compound  system  functional  remark  core-level Ru 3d5/2 binding energy (from the Fermi level, calibrated to one measured line) [eV]  core-level Ru 3d5/2 binding-energy shift (relative to the substrate's own line) [eV]
bare Ru(0001)  surface Ru atom (bonded to 9 Ru, and to In of the adsorbate; level with the adsorbate-free surface's top heavy atom; one of 3 alike) beside reacted InMe3 (split into CH3In (on Ru) and 2 × CH3 (on Ru)), coverage 0.99 per nm²  RPBE ΔSCF on r2SCAN+rVV10 geometries  its lab check passed, but had no case like this; other products may be lower  279.62  -0.38